DFT results

A neutral F vacancy (site 6 of 6) in BaVSnF6 (P1) (27-atom cell) was studied in r2SCAN, where its net spin moment of the cell equals 8 μB and its largest spin moment on one atom equals 2.408 μB.
Within HISS, a (010) slab of orthorhombic Fe2CuS3 (Pnma) (4.8 Å film) (remark: doubtful) is found to have a calculated band gap of 0.6 eV.
Within HSE06, orthorhombic ZnAs2 (Pna21) (remark: doubtful: it includes the strain energy of another functional's geometry) is found to have a formation energy of -0.2 eV/atom. In the lab, ZnAs2 (P21/c) shows a formation enthalpy of -0.144 eV/atom (single crystal, 298.15 K).
The (110) surface of CsPdCl3 (Ibam) (8.3 Å film) was studied in HSE12+SOC (remark: doubtful: it includes the strain energy of another functional's geometry), where its surface energy equals 0.1 J/m2.